crystal; space group; method; mass per unit volume [g cm⁻³]; formation energy ΔEcp relative to the most competing phases [meV/atom]; cohesive energy Ec [eV per atom]; density of states at the Fermi level [per eV per atom]
Ni2Al; P6422; r²SCAN; 7.02; 104; 4.71; 0.58